Formula; Symmetry; Theory; Result
tetragonal Ba2CaAu2; P4/mbm; r2SCAN; (ρλ)_max (worst transport axis) 29.5 ×10⁻¹⁶ Ω m²
monoclinic Sr2LaPaAs4; P2/m; r²SCAN+rVV10; CBM effective mass 0.50 m₀
monoclinic Li2CuHgF8; C2/m; r2SCAN; "hull distance 53 meV atom⁻¹; cohesive energy per atom 3.22 eV per atom; volumetric mass density 5.07 g/cm3; ΔE_f with SOC -2.014 eV per atom"
monoclinic In5Al; Cm; r2SCAN; formation energy 0.07 eV per atom